Simulation summary

We ran DFT (LDA) on Hf₄SeSTe₆ in P3m1, No. 156 and found that its theoretical band-gap energy is 0.00 eV.
We ran hybrid DFT (HSE06) on Mg3RuRh2Sn3 in P-62m and found that its theoretical band-gap energy is 0.00 eV.
When the (110) surface of Ti3Mo2Pt in P4/mmm (8.9 Å film) is calculated with HISS, the theoretical band-gap energy is 0.00 eV.
When Sc2NbVO8 in Amm2 is calculated with r2SCANh, the theoretical band-gap energy is 4.61 eV.
We ran r2SCAN+D3(BJ) on the AlZn₃ (110) surface in P4/mmm, No. 123 (11.8 Å thick) and found that its theoretical band-gap energy is 0.00 eV.
We ran r2SCAN+rVV10 on the MnNb₈ (100) surface in I4/mmm, No. 139 (19.3 Å thick) and found that its theoretical band-gap energy is 0.00 eV.
We ran DFT (PBEsol) on the (100) surface of Cd5OS4 in I-4m2 (6.1 Å film) (remark: doubtful: the cells may differ in a second way, such as a distortion that only some of them made, so their differences needn't come from the stated change) and found that its theoretical band-gap energy is 1.03 eV.
When AgSrO₂ in C2/m, No. 12 is calculated with DFT (r2SCAN), the theoretical band-gap energy is 0.83 eV.
We ran hybrid DFT (HSE06) on the Mo₅V₄ (110) surface in C2/m, No. 12 (11.2 Å thick) and found that its theoretical band-gap energy is 0.00 eV.
We ran hybrid DFT (HSE06) on the (100) surface of Ti2NbAl5 in I4/mmm (5.9 Å film) and found that its theoretical band-gap energy is 0.00 eV.
When the SnCaTeO₆ (11-20) surface in P312, No. 149 (7.9 Å thick) is calculated with hybrid DFT (HSE06), the theoretical band-gap energy is 3.15 eV.
When the CuAg₆Au₅ (001) surface in Immm, No. 71 (6.0 Å thick) is calculated with hybrid DFT (HSE06), the theoretical band-gap energy is 0.00 eV.
When the SnGe₂Se₂Te (010) surface in Cmc2₁, No. 36 (9.1 Å thick) is calculated with hybrid DFT (HSE06), the theoretical band-gap energy is 1.10 eV.
When a (110) slab of lautite (CuAsS) in Pnma, No. 62 (7.1 Å thick) is calculated with hybrid DFT (HSE06) (remark: doubtful), the theoretical band-gap energy is 0.37 eV.
We ran DFT (r2SCAN) on the α-Rb₂Te (110) surface in Pnma, No. 62 (9.4 Å thick) and found that its theoretical band-gap energy is 2.02 eV. When bulk Rb2Te (phase not stated) is measured, the band gap is 3.3 eV.
We ran hybrid DFT (HSE06) on Be₄RbAs₂P in C2/m, No. 12 (remark: doubtful: the result may owe much to the strain of another method's geometry) and found that its theoretical band-gap energy is 0.28 eV.
When Ga2Al3P3Sb2 in Imm2 is calculated with hybrid DFT (HSE06), the theoretical band-gap energy is 1.48 eV.
When CdZn2Se3 in P31m is calculated with hybrid DFT (HSE06), the theoretical band-gap energy is 1.94 eV.
When the (110) surface of Co3CuAl2 in P4mm (7.9 Å film) is calculated with hybrid DFT (HSE06), the theoretical band-gap energy is 0.00 eV.
When Mo₂Ti₂C₃ in P-1, No. 2 is calculated with hybrid DFT (HSE06), the theoretical band-gap energy is 0.00 eV.
We ran AM05 on the ZnRh₅W₄ (101) surface in P4/mmm, No. 123 (8.2 Å thick) and found that its theoretical band-gap energy is 0.00 eV.
When Sn₂IrMn₂Sc₃Ge in Pm, No. 6 is calculated with PBEsol+DMFT, the theoretical band-gap energy is 0.00 eV.
We ran hybrid DFT (HSE06) on W₂GeSi₃ in P2₁/m, No. 11 and found that its theoretical band-gap energy is 0.00 eV.
When the PdLaMg₂ (001) surface in Cmcm, No. 63 (12.4 Å thick) is calculated with r2SCAN+SOC, the theoretical band-gap energy is 0.00 eV.
We ran DFT (r2SCAN) on the (010) surface of MgCd2S3 in Cmc21 (10.6 Å film) and found that its theoretical band-gap energy is 2.47 eV.
When the Ni₅FeMn₄ (100) surface in C2/m, No. 12 (11.5 Å thick) is calculated with HSEsol, the theoretical band-gap energy is 0.00 eV.
We ran hybrid DFT (HSE06) on the (100) surface of CoPt8 in I4/mmm (8.2 Å film) and found that its theoretical band-gap energy is 0.00 eV.
We ran hybrid DFT (HSE06) on the NiPdP (100) surface in P4/nmm, No. 129 (3.6 Å thick) and found that its theoretical band-gap energy is 0.00 eV.
We ran hybrid DFT (HSE06) on the ZnAu₃Y₄ (110) surface in P4/mmm, No. 123 (10.1 Å thick) and found that its theoretical band-gap energy is 0.00 eV.
We ran hybrid DFT (HSE06) on CdZnZr₄O in P-1, No. 2 and found that its theoretical band-gap energy is 0.00 eV.
We ran DFT (PBEsol) on the ZnCd₄S₅ (100) surface in Imm2, No. 44 (6.1 Å thick) and found that its theoretical band-gap energy is 1.85 eV.
We ran DFT (PBEsol) on Tl₂Ni₃Y in Cmmm, No. 65 and found that its theoretical band-gap energy is 0.00 eV.